Simulation summary

LAK run on fluorite-type cobalt disilicide in Fm-3m, cubic, -3% uniaxial strain along [111] finished: density of states within about 0.2 eV of the Fermi energy = 0.326 states/eV per atom, Fermi velocity averaged over the Fermi surface = 7.661 10⁵ m/s, strain energy per atom = 9.567 meV per atom, uniaxial tensile stress (negative in compression) = -8.148 GPa